First-principles data

Crystal; Method; Remark; Valence band offset ΔEv (positive if lower in the substrate) [eV]; Conduction band offset ΔEc (positive if lower in the substrate) [eV]
GST124 (0001) deposited on cadmium diphosphide (100); r2SCAN+rVV10 with HSE06 band edges; this method missed its lab check; 0.39; -1.58
cubic carbon (100) deposited on BST50 (110) [perovskite (100)]; r2SCAN+rVV10 with HSE06 band edges; -; 1.78; 3.78